{"formula": "MgGa2PbN4", "sg": "I-42m", "xc": "TM", "hole effective mass (harmonic mean over directions) [m₀]": 0.234}
{"formula": "Sc4N2O3", "sg": "C2/m, No. 12", "xc": "r2SCAN", "remark": "doubtful", "hole effective mass (harmonic mean over directions) [m₀]": 3.055}
{"formula": "Ba3GeSe5", "sg": "I4/mcm", "xc": "GLLB-SC", "hole effective mass (harmonic mean over directions) [m₀]": 0.676}
{"formula": "potassium scandium chloride (K3ScCl6)", "sg": "R-3, No. 148", "xc": "PBEsol", "remark": "doubtful", "hole effective mass (harmonic mean over directions) [m₀]": 7.102}
{"formula": "LuHfNO2", "sg": "I212121", "xc": "PBEsol", "hole effective mass (harmonic mean over directions) [m₀]": 0.948}
{"formula": "Sr2TlIO6", "sg": "R3, No. 146", "xc": "r2SCAN+D3(BJ)", "remark": "doubtful", "hole effective mass (harmonic mean over directions) [m₀]": 2.591}
{"formula": "Ag2GaBS4", "sg": "I-4, No. 82", "xc": "PBEsol", "hole effective mass (harmonic mean over directions) [m₀]": 0.750}
{"formula": "CsRb3HFBr2", "sg": "Pm", "xc": "EV93", "remark": "doubtful", "hole effective mass (harmonic mean over directions) [m₀]": 3.617}
{"formula": "LiCd2InTe2Se2", "sg": "Fmm2, No. 42", "xc": "N12", "hole effective mass (harmonic mean over directions) [m₀]": 0.284, "polycrystalline shear modulus in the Voigt-Reuss-Hill approximation [GPa]": 14.23, "Young's modulus E in the Hill approximation [GPa]": 37.52, "maximum phonon frequency at Γ (simulation cell) [1/cm]": 298.8, "enthalpy of mixing ΔH_mix from the I-42m end members LiCd2InTe4 and LiCd2InSe4 [meV/atom]": 11.32, "isotropic Poisson ratio (VRH)": 0.318}
{"formula": "cesium potassium sulfide (CsKS)", "sg": "R-3m, No. 166", "xc": "LDA", "remark": "doubtful", "hole effective mass (harmonic mean over directions) [m₀]": 3.042}
{"formula": "Ca4Zn2SbAsBi2", "sg": "Cm, No. 8", "xc": "AM05", "remark": "doubtful: the gap is so narrow that the bands may be inverted", "hole effective mass (harmonic mean over directions) [m₀]": 0.115}
{"formula": "half-Heusler TaIrSn", "xc": "r2SCAN", "hole effective mass (harmonic mean over directions) [m₀]": 0.682}
{"formula": "mercury(II) metavanadate", "sg": "C2/m, No. 12", "xc": "MS2", "remark": "doubtful", "hole effective mass (harmonic mean over directions) [m₀]": 2.332}
{"formula": "Rb4HClBr2", "sg": "P2/m, No. 10", "xc": "r2SCAN", "remark": "doubtful", "hole effective mass (harmonic mean over directions) [m₀]": 4.985}
{"formula": "CaMg2CdO4", "sg": "Cmmm", "xc": "r2SCAN+D3(BJ)-ATM", "remark": "doubtful", "hole effective mass (harmonic mean over directions) [m₀]": 0.934}
{"formula": "Rb2SF4Br2", "sg": "I4/mmm, No. 139", "xc": "LDA", "hole effective mass (harmonic mean over directions) [m₀]": 0.268}